DFT results

PBEsol run on Ti3La4O12 (R-3) finished: density = 6.46 g/cm³, energy above competing phases = 10 meV/atom
r2SCAN run on Y2Ge (Cmcm) finished: density = 5.21 g/cm³, energy above competing phases = 77 meV/atom, cohesive energy = 4.79 eV/atom, states at Fermi level = 0.27 per eV per atom
HSE06+D3 run on HoHBr2 (P63/mmc) finished: density = 6.51 g/cm³, energy above competing phases = -63 meV/atom
r2SCAN run on Ga4Au7Y3 (C2/m) finished: density = 11.76 g/cm³, energy above competing phases = 14 meV/atom, cohesive energy = 4.08 eV/atom, states at Fermi level = 0.42 per eV per atom
r2SCAN run on Nb2Ba4O9 (P-3c1) finished: density = 5.64 g/cm³, energy above competing phases = 88 meV/atom, cohesive energy = 6.15 eV/atom
r2SCAN run on Ga5MnV (Cmmm) finished: density = 7.19 g/cm³, energy above competing phases = 27 meV/atom, cohesive energy = 3.37 eV/atom, states at Fermi level = 0.25 per eV per atom
r2SCAN run on RbSr2Nb3O10 (P4/mmm) finished: density = 4.93 g/cm³, energy above competing phases = -5 meV/atom, cohesive energy = 6.31 eV/atom
r2SCAN+rVV10 run on In2GeSe (I-42d) finished: density = 5.42 g/cm³, energy above competing phases = 13 meV/atom, cohesive energy = 3.32 eV/atom
r2SCAN run on LaSiO3F (P-62c) finished: density = 4.93 g/cm³, energy above competing phases = -5 meV/atom, cohesive energy = 6.64 eV/atom
r2SCAN run on GaCo4CuSe8 (F-43m) finished: density = 6.50 g/cm³, energy above competing phases = 9 meV/atom, cohesive energy = 3.69 eV/atom
r2SCAN run on AuPtBa6 (P-31c) finished: density = 4.86 g/cm³, energy above competing phases = 7 meV/atom, cohesive energy = 3.17 eV/atom, states at Fermi level = 0.68 per eV per atom
r2SCAN run on MgTi5O11 (Pnma) finished: density = 3.72 g/cm³, energy above competing phases = 65 meV/atom, cohesive energy = 6.55 eV/atom